SrNiSnAs (Cmcm, orthorhombic)
functional: r2SCAN
mean Bader basin volume V_Bader of Sr: 18.9 Å3
mean Bader basin volume V_Bader of Ni: 17.0 Å3
mean Bader basin volume V_Bader of Sn: 24.1 Å3
mean Bader basin volume V_Bader of As: 27.7 Å3

Tl₂LaAcS₄ (P2/m, monoclinic)
functional: r²SCAN+rVV10
mean Bader basin volume V_Bader of Tl: 32.0 Å3
mean Bader basin volume V_Bader of La: 21.6 Å3
mean Bader basin volume V_Bader of Ac: 24.7 Å3
mean Bader basin volume V_Bader of S: 32.1 Å3

NiRh4Pt3 (I4/mmm)
functional: r2SCAN
mean Bader basin volume V_Bader of Ni: 10.2 Å3
mean Bader basin volume V_Bader of Rh: 13.7 Å3
mean Bader basin volume V_Bader of Pt: 15.8 Å3

BaCd₂O₃ (Pmmn, orthorhombic)
functional: r2SCAN
mean Bader basin volume V_Bader of Ba: 23.3 Å3
mean Bader basin volume V_Bader of Cd: 15.5 Å3
mean Bader basin volume V_Bader of O: 14.0 Å3